Computed values

Compound & Space group & Case & Theory & Remark & Energy of formation [eV] \\
\hline
Al$_2$Co$_2$Ti & I4/mmm, tetragonal & neutral Al-on-Co antisite defect, 25-atom cell, from the pure elements & r²SCAN & - & -0.2 \\
Ir$_4$FeRu & Pmmm, orthorhombic & neutral vacancy on the Fe sublattice, 36-atom cell, from the pure elements & r²SCAN & - & 2.1 \\
CaIn2Ga2 & I4/mmm & neutral In vacancy, 25-atom cell, from the pure elements & PET-MAD-S 1.6 (machine-learned potential) & - & 0.4 \\
Mg2HfO4 & Fd-3m & neutral Hf vacancy, 28-atom cell, from the pure elements & PET-OMat-S (machine-learned potential) & - & 14.1 \\
Al$_2$Pd$_2$Ti$_3$ & R$\bar{3}$m, rhombohedral & neutral Al-on-Ti antisite defect (next to 6 Al, 4 Pd and 4 Ti), 28-atom cell, from the pure elements & SevenNet-0 (machine-learned potential) & - & -0.3 \\
PbNa$_2$GeSe$_4$ & Cm, monoclinic & neutral Pb-on-Se antisite defect (site 2 of 3), 32-atom cell, from the pure elements & PET-OMAD-S (machine-learned potential) & - & 2.2 \\
Ta$_2$Zr$_3$HfN$_6$ & Cm, monoclinic & neutral Hf-on-Ta antisite defect (site 1 of 2), 36-atom cell, from the pure elements & r²SCAN & doubtful & -1.3 \\
AlGa$_3$In$_4$P$_8$ & Pm, monoclinic & neutral vacancy on the In sublattice (site 1 of 4), 32-atom cell, from the pure elements & HSE & doubtful: it includes the strain energy of another functional's geometry & 4.7 \\
ZnTiNb2O8 & P2 & neutral Ti-on-Nb antisite (6-fold site), 24-atom cell, from the pure elements & mBEEF & doubtful: it includes the strain energy of another functional's geometry & 1.2 \\
Bi$_2$Sn$_2$Cu$_3$Au & P3m1, trigonal & neutral Au-on-Cu antisite defect (next to 1 Au, 1 Cu and 6 Sn), 32-atom cell, from the pure elements & HSE & doubtful: it includes the strain energy of another functional's geometry & -0.2 \\
Nb$_3$TaHf$_4$N$_8$ & Pm, monoclinic & neutral Ta-on-Nb antisite defect (site 3 of 3), 32-atom cell, from the pure elements & r2SCAN-L & doubtful: it includes the strain energy of another functional's geometry & 0.2 \\
Mo$_3$TaGe$_7$Si & Pm, monoclinic & neutral Mo-on-Ge antisite defect (next to 4 Ge, 3 Mo and 1 Ta), 24-atom cell, from the pure elements & r²SCAN & - & 2.1 \\